Simulation summary

orthorhombic ordered TaW0.5Mo0.5S4 (space group #44), phosphorus substitutional on sulfur (P(S)) (site 3 of 4), on 1 of 16 sublattice sites | mBEEF | density of states within about 0.4 eV of the Fermi level: 0.324 states/eV per atom
V3Ta2NbC6 (space group P4mm), neutral Ta vacancy (site 2 of 2), 48-atom cell | r²SCAN+D3(BJ) | density of states within about 0.4 eV of the Fermi level: 0.445 states/eV per atom
tetragonal Y4FeZn3 (space group #123) | DFT-HSE06 (remark: doubtful: the cells may be in different spin or electronic states, so their differences needn't come from the stated change) | density of states within about 0.4 eV of the Fermi level: 0.617 states/eV per atom | spin polarisation near the Fermi level: -3.44 % | largest spin moment on one atom: 3.372 μB
hexagonal Mn3ZnC2 (space group #194), chromium substitutional on manganese (Cr(Mn)) (3-fold site), on 1 of 24 sublattice sites | DFT-HSE06 | density of states within about 0.4 eV of the Fermi level: 0.277 states/eV per atom | spin polarisation near the Fermi level: 0.35 % | net spin moment of the cell: 64.82 μB | largest spin moment on one atom: 3.066 μB
cubic NiAu7 (space group #225), indium substitutional on gold (In(Au)) (next to 10 Au and 2 Ni), on 1 of 28 sublattice sites | r²SCAN+SOC | density of states within about 0.4 eV of the Fermi level: 0.416 states/eV per atom
Zr2TiMoC4 (space group R3m), neutral Mo-on-Ti antisite, 32-atom cell | DFT-PBEsol | density of states within about 0.4 eV of the Fermi level: 0.275 states/eV per atom
rhombohedral TiNb3Co7Cu (space group #160) | DFT-PBEsol | density of states within about 0.4 eV of the Fermi level: 1.415 states/eV per atom
triclinic ordered Zr3NiSi2.5Ge0.5 (space group #1), distant dopant pair | DFT-r2SCAN | density of states within about 0.4 eV of the Fermi level: 0.460 states/eV per atom
orthorhombic HfZrMoSi2 (space group #65) | DFT-r2SCAN | density of states within about 0.4 eV of the Fermi level: 0.347 states/eV per atom | shear modulus (Hill average): 113.8 GPa | Young's modulus (Hill average): 281.2 GPa | energy of mixing from Hf2MoSi2 and Zr2MoSi2 in the P4/mbm structure: 0.415 meV/atom | Poisson's ratio (Hill average): 0.235 | longitudinal speed of sound in a polycrystal: 6.288 km/s
WC-type HfS, selenium substitutional on sulfur (Se(S)), on 1 of 18 sublattice sites | DFT-r2SCAN | density of states within about 0.4 eV of the Fermi level: 0.089 states/eV per atom
cubic Ti2Ni (space group #227), vanadium substitutional on titanium (6-fold site), on 1 of 16 sublattice sites | DFT-r2SCAN | density of states within about 0.4 eV of the Fermi level: 1.316 states/eV per atom
hexagonal YSi2 (space group #191) | r²SCAN+D3(BJ) | density of states within about 0.4 eV of the Fermi level: 0.497 states/eV per atom
hexagonal ZrO, silver substitutional on zirconium (Ag(Zr)) (6-fold site), on 1 of 18 sublattice sites | r²SCAN+rVV10 | density of states within about 0.4 eV of the Fermi level: 0.246 states/eV per atom
tetragonal Rh2CoAl4 (space group #123), neutral rhodium-on-cobalt antisite defect (Rh(Co)), periodic cell with 28 atoms | r²SCAN+rVV10 | density of states within about 0.4 eV of the Fermi level: 0.407 states/eV per atom
monoclinic ordered Ba0.5Ca0.5AgZn (space group #12), strontium substitutional on calcium (Sr(Ca)), on 1 of 4 sublattice sites | DFT-PBEsol (remark: doubtful: it relaxed to a cell whose proportions differ from the given one's by over 8%) | density of states within about 0.4 eV of the Fermi level: 0.627 states/eV per atom
cubic perovskite BaNbO3 (space group #221), tantalum substitutional on niobium (Ta(Nb)), on 1 of 7 sublattice sites | DFT-r2SCAN | density of states within about 0.4 eV of the Fermi level: 0.250 states/eV per atom
Hf2ZrNb2S10 (space group P3m1), Bi substituting for Nb (site 1 of 2), 1 in 6 | HSE06+D3(BJ) | density of states within about 0.4 eV of the Fermi level: 0.273 states/eV per atom
monoclinic ordered TaSe0.25S2.75 (space group #6) | DFT (LDA) | density of states within about 0.4 eV of the Fermi level: 0.185 states/eV per atom
Mg3Y3PdCuGa (space group P-6) | DFT-HSE06 | density of states within about 0.4 eV of the Fermi level: 0.583 states/eV per atom
orthorhombic TaRuP (space group #62), chromium substitutional on ruthenium (Cr(Ru)), on 1 of 8 sublattice sites | DFT-PBEsol | density of states within about 0.4 eV of the Fermi level: 0.465 states/eV per atom
half-Heusler ZrRuSb, lead substitutional on antimony (Pb(Sb)), doped with 25% lead | DFT-HSE06 | density of states within about 0.4 eV of the Fermi level: 0.954 states/eV per atom
monoclinic Ti2Pd3 (space group #12), aluminum substitutional on palladium (Al(Pd)) (next to 7 Pd and 5 Ti), on 1 of 18 sublattice sites | DFT-r2SCAN | density of states within about 0.4 eV of the Fermi level: 0.819 states/eV per atom
Hf3Sc3Ru4Ga2 (space group I4/mmm) | HISS | density of states within about 0.4 eV of the Fermi level: 0.173 states/eV per atom | energy of mixing from Sc3Ru2Ga and Hf3Ru2Ga in the P4/mmm structure: -96.91 meV/atom
tetragonal CaAg2Zn2 (space group #139), gold substitutional on silver (Au(Ag)), on 1 of 10 sublattice sites | rMS-RPBEl | density of states within about 0.4 eV of the Fermi level: 0.415 states/eV per atom
Hf2Ta4C5 (space group C2/m), B substituting for C (next to 6 Hf), 1 in 15 | r²SCAN+rVV10 | density of states within about 0.4 eV of the Fermi level: 0.324 states/eV per atom
TiMoSeTe3 (space group P3m1) | HSE12s | density of states within about 0.4 eV of the Fermi level: 0.148 states/eV per atom
NiAs-type IrSn (space group P63/mmc), Co substituting for Sn, 16.7% Co | OFR2 | density of states within about 0.4 eV of the Fermi level: 0.615 states/eV per atom | spin polarisation near the Fermi level: -19.49 % | net spin moment of the cell: 2.794 μB | largest spin moment on one atom: 2.143 μB
triclinic La6PtSe3S2 (space group #2), neutral carbon interstitial (C(i)), periodic cell with 36 atoms | r²SCAN+SOC | density of states within about 0.4 eV of the Fermi level: 0.527 states/eV per atom
hexagonal CaPd2Sn (space group #194), neutral calcium self-interstitial (Ca(i)), periodic cell with 32 atoms | DFT-PBEsol | density of states within about 0.4 eV of the Fermi level: 0.460 states/eV per atom
hexagonal Hf6RuGa2 (space group #189), lead substitutional on gallium (Pb(Ga)), on 1 of 6 sublattice sites | DFT-r2SCAN | density of states within about 0.4 eV of the Fermi level: 0.865 states/eV per atom
cubic Cu3BiO4 (space group #223), neutral hydrogen interstitial (H(i)), periodic cell with 32 atoms | DFT-PBEsol | density of states within about 0.4 eV of the Fermi level: 0.378 states/eV per atom
MgZr5In6 (space group P-1), Hf substituting for Zr (next to 8 In, 1 Mg and 3 Zr), 1 in 10 | MVS | density of states within about 0.4 eV of the Fermi level: 0.543 states/eV per atom